Q: What does MACE-MPA-0 (machine-learned potential) give for the Ag(Pd) defect in FeSi-type PdAl (1 out of 16)?
A: The energy of substitution is 1.6 eV.

Task: estimate the r2SCAN result for the (11-20) surface of BaFeO6I (P312) (7.9 Å film) (remark: not the ground state).
Answer: nearest-neighbor distance averaged over all atoms 1.905 Å, film thickness measured between the outermost atomic centers 6.956 Å and separation of the closest pair of atoms 1.674 Å